GGA-PBEsol run on tetragonal CaMnAsH [P4/nmm], (100)-oriented surface, 7.6 Å film finished: computed band gap = 0.00 eV